Calculated properties

Calculations on zinc-doped AlAs (F-43m) with a dopant concentration of 3.4×10²⁰ atoms/cm³ (1.56% of the aluminum replaced) (non-SOC calculation, ordered array of neutral impurities, host at its undoped r2SCAN lattice constants) with LAK on r²SCAN geometries (remark: the same calculation in HSE06 missed its lab check) yield a calculated doping-induced band gap change between the host-like band edges of -0.058 eV.
Calculations on crystalline InGaZnO₄ (R3m) at a substitutional Sc doping level of 1.4×10²¹/cm³ (In-site fraction 11.1%) (crystalline, Ga and Zn in distinct layers, ordered neutral dopants, lattice constants fixed at pristine r2SCAN values, SOC neglected) with r2SCAN (remark: the same calculation in HSE06 missed its lab check) yield a calculated doping-induced band gap change between the host-like band edges of 0.128 eV.
Calculations on GaSb (F-43m) with Tl on 3.12% of the Ga sites (5.5×10²⁰ cm⁻³) (periodic array of neutral dopants, at the undoped r2SCAN+rVV10 lattice, no spin-orbit coupling) with LAK on r²SCAN geometries (remark: the same calculation in HSE06 missed its lab check) yield a calculated doping-induced band gap change between the host-like band edges of -0.036 eV.
With r2SCAN, we obtain for 4H-SiC (P63mc) with Mg on 2.78% of the C sites (1.3×10²¹ cm⁻³) (periodic array of neutral dopants, site beside 4 Si (quasi-cubic), at the undoped r2SCAN lattice, site symmetry 1, no spin-orbit coupling) (remark: not checked against measurements; another form is close in energy, and other methods may prefer it; other states lie between the host-like edges) a calculated doping-induced band gap change between the host-like band edges of 0.292 eV.
Calculations on 2H-WSe₂ (P63/mmc) with a substitutional S_Se density of 3.2×10²⁰ cm⁻³ (1% of the Se sublattice) (layered bulk, neutral dopants in a periodic supercell, undoped r2SCAN+rVV10 lattice parameters, without SOC) with r²SCAN on r²SCAN+rVV10 geometries (remark: the same calculation in HSE06 missed its lab check) yield a calculated doping-induced band gap change between the host-like band edges of 0.001 eV.
With LAK on r²SCAN geometries, we obtain for crystalline ZnTe (F-43m) containing 6.25 Sb_Te impurities per hundred Te sites (1.1×10²¹ cm⁻³) (ordered doping with neutral centers, lattice parameters constrained to undoped r2SCAN+rVV10 values, excluding spin-orbit coupling) (remark: the same calculation in HSE06 missed its lab check) a calculated doping-induced band gap change between the host-like band edges of -0.134 eV.
With LAK on r²SCAN geometries, we obtain for wurtzite CdS (P63mc) with Cl on 6.25% of the S sites (1.2×10²¹ cm⁻³) (periodic array of neutral dopants, at the undoped r2SCAN+rVV10 lattice, no spin-orbit coupling) (remark: the same calculation in HSE06 missed its lab check) a calculated doping-induced band gap change between the host-like band edges of -0.102 eV.
With r2SCAN, we obtain for InAlP₂ (P-4m2) doped with tin to 3.4×10²⁰ cm⁻³ (3.12% of the indium sites) (atomically ordered alloy, neutral dopants on a regular lattice, r2SCAN cell of the dopant-free crystal, SOC off) (remark: not checked against measurements; its carriers are neither clearly free nor bound) a calculated doping-induced band gap change between the host-like band edges of -0.024 eV.
With TASK on r²SCAN geometries, we obtain for Si-substituted cubic SrTiO₃ (Pm-3m) ([Si] = 2.1×10²¹ cm⁻³, 12.5% of Ti sites) (non-SOC calculation, ordered array of neutral impurities, host at its undoped r2SCAN lattice constants) (remark: the same calculation in HSE06 missed its lab check; other states lie between the host-like edges) a calculated doping-induced band gap change between the host-like band edges of -0.100 eV.
Calculations on crystalline InGaZnO₄ (R3m) at a substitutional Sb doping level of 3.1×10²¹/cm³ (Ga-site fraction 25%) (Ga and Zn on separate crystal planes, periodically arranged neutral dopants, cell fixed to the undoped r2SCAN one, site point group m, spin-orbit interaction omitted) with HSE06 on r²SCAN geometries (remark: not checked against measurements; other states lie between the host-like edges) yield a calculated doping-induced band gap change between the host-like band edges of 0.924 eV and a calculated Eg between filled and empty bands (doped supercell, sampled k-points) of 3.272 eV.
With TASK on r²SCAN geometries, we obtain for P-doped ZnO (P63mc, 1.39% of Zn sites substituted, 5.9×10²⁰ cm⁻³) (periodic dopant array, charge state q = 0, cell fixed to the undoped r2SCAN lattice, local symmetry 3m, no SOC) (remark: the same calculation in HSE06 missed its lab check) a calculated doping-induced band gap change between the host-like band edges of -0.177 eV.
Calculations on hexagonal SiC (4H, P6₃mc) with 1.3×10²¹ Pb atoms/cm³ occupying 2.78% of the C positions (ordered array of neutral impurities on hexagonal (h) sites, 4 nearest-neighbor Si, pure host's r2SCAN lattice, local symmetry 3m, spin-orbit coupling neglected) with TASK on r²SCAN geometries (remark: the same calculation in HSE06 missed its lab check; another form is close in energy, and other methods may prefer it; other states lie between the host-like edges) yield a calculated doping-induced band gap change between the host-like band edges of 0.128 eV.
Calculations on InAlP2 (P-4m2) with C on 6.25% of the P sites (1.4×10²¹ cm⁻³) (ordered alloy, periodic array of neutral dopants, at the undoped r2SCAN lattice, no spin-orbit coupling) with HSE06 on r²SCAN geometries (remark: this method missed its lab check) yield a calculated doping-induced band gap change between the host-like band edges of -0.060 eV.
With TASK on r²SCAN geometries, we obtain for Ge-substituted cubic BN (F-43m) ([Ge] = 2.7×10²¹ cm⁻³, 3.12% of B sites) (non-SOC calculation, ordered array of neutral impurities, host at its undoped r2SCAN lattice constants) (remark: the same calculation in HSE06 missed its lab check) a calculated doping-induced band gap change between the host-like band edges of -0.195 eV.